Computed values

Mn2O3(SeO4) in No. 147 by r2SCAN+U+rVV10 => bulk modulus 46 GPa
TaPt2 in No. 164 by r²SCAN => ρ_calc 19.70 g/cc, cohesion energy 6.85 eV atom⁻¹, D(EF) 0.676 per eV per atom